Calculated properties

We ran PBEsol on MnLi2Cl4 (I-42m) and found that its longitudinal sound velocity v_l (polycrystalline) is 2.999 km s⁻¹, its polycrystalline shear wave velocity is 1.545 km s⁻¹ and its Debye temperature from elastic constants is 180.2 K.
We ran PET-OMat-S (machine-learned potential) on ScAgCu4 (F-43m) and found that its longitudinal sound velocity v_l (polycrystalline) is 4.536 km s⁻¹, its polycrystalline shear wave velocity is 2.277 km s⁻¹ and its Debye temperature from elastic constants is 314.1 K.
We ran LDA on Fe2HfGe (Fm-3m) and found that its longitudinal sound velocity v_l (polycrystalline) is 5.731 km s⁻¹, its polycrystalline shear wave velocity is 3.140 km s⁻¹ and its Debye temperature from elastic constants is 448.3 K.
When BiAgSrBa (F-43m) is calculated with LDA, the longitudinal sound velocity v_l (polycrystalline) is 3.021 km s⁻¹, the polycrystalline shear wave velocity is 1.685 km s⁻¹ and the Debye temperature from elastic constants is 176.0 K.
We ran PET-OMat-S (machine-learned potential) on Zn12Mo (Im-3) and found that its longitudinal sound velocity v_l (polycrystalline) is 3.595 km s⁻¹, its polycrystalline shear wave velocity is 1.170 km s⁻¹ and its Debye temperature from elastic constants is 157.9 K.
We ran SevenNet-l3i5 (machine-learned potential) on Fe7Mn (Fm-3m) and found that its longitudinal sound velocity v_l (polycrystalline) is 4.783 km s⁻¹, its polycrystalline shear wave velocity is 2.692 km s⁻¹ and its Debye temperature from elastic constants is 403.6 K.
When Rh12V3Nb (Im-3m) is calculated with PET-MAD-S 1.6 (machine-learned potential), the longitudinal sound velocity v_l (polycrystalline) is 6.127 km s⁻¹, the polycrystalline shear wave velocity is 3.498 km s⁻¹ and the Debye temperature from elastic constants is 483.8 K.
We ran PET-OMat-S (machine-learned potential) on LiTiIrSn (F-43m) and found that its longitudinal sound velocity v_l (polycrystalline) is 4.822 km s⁻¹, its polycrystalline shear wave velocity is 2.535 km s⁻¹ and its Debye temperature from elastic constants is 336.7 K.